Calculated properties

Calculations on gas-phase SiH2Cl2 activation by CoCl2 through oxidative addition to yield Co(SiH2Cl)Cl3 with transition-state theory with Eckart tunneling on ωB97M-V//ωB97X-D3(BJ) (remark: this method missed its lab check on rates; needs a change of spin, so may be far slower; may be far slower at low pressure; a path in another spin may be far faster) yield a log10 of the reaction probability per collision (100 °C, sextet path, high-pressure limit) of -60.3, a log10 of the reaction probability per collision (200 °C, sextet path, high-pressure limit) of -48.4, a log10 of the reaction probability per collision (300 °C, sextet path, high-pressure limit) of -40.6 and a log10 of the reaction probability per collision (400 °C, sextet path, high-pressure limit) of -35.1.